| compound | case | functional | remark | oxygen-17 quadrupolar coupling C_Q [MHz] |
|---|---|---|---|---|
| reduced-density amorphous InGaZnO$_4$ (ρ = 5.24 g cm⁻³) | O atom (bonded to 3 In; 3.05 Å from the defect) at interstitial H (charge -1; as H on metal; nearest metals In at 1.7 Å, Ga at 2.7 Å, Zn at 3.0 Å, Zn at 3.3 Å and Ga at 3.5 Å) | LAK on r2SCAN geometries | such values missed their lab check; a learned potential made the glass; usually not the lowest form at this charge | 3.96 |